{"formula": "LaCd3Al2", "sg": "P6/mmm", "xc": "GAM", "remark": "without LO-TO splitting", "highest-frequency Γ mode without LO–TO splitting [cm-1]": 314}
{"formula": "CaZnOSe", "sg": "P63mc", "case": "on the lattice of CaZnOS", "xc": "DFT-HSE06", "remark": "without LO-TO splitting", "highest-frequency Γ mode without LO–TO splitting [cm-1]": 645}
{"formula": "Mo5CuAl2", "sg": "P-4m2", "xc": "SevenNet-0 (machine-learned potential)", "remark": "without LO-TO splitting", "highest-frequency Γ mode without LO–TO splitting [cm-1]": 316}
{"formula": "K2Li2HfSe4", "sg": "C2/m", "xc": "PET-OMat-S (machine-learned potential)", "remark": "without LO-TO splitting", "highest-frequency Γ mode without LO–TO splitting [cm-1]": 413}
{"formula": "Y2PtAg", "sg": "P4/mmm", "xc": "PET-OMat-S (machine-learned potential)", "remark": "without LO-TO splitting", "highest-frequency Γ mode without LO–TO splitting [cm-1]": 177}
{"formula": "HfNb3Si2C6", "sg": "P3m1", "xc": "DFT-PBEsol", "remark": "without LO-TO splitting", "highest-frequency Γ mode without LO–TO splitting [cm-1]": 717}
{"formula": "Au5AgZn", "sg": "P4/mmm", "xc": "DFT-PBEsol", "remark": "without LO-TO splitting", "highest-frequency Γ mode without LO–TO splitting [cm-1]": 215}
{"formula": "CuTiGe", "sg": "I4/mmm", "xc": "PET-OMat-S (machine-learned potential)", "remark": "without LO-TO splitting", "highest-frequency Γ mode without LO–TO splitting [cm-1]": 280}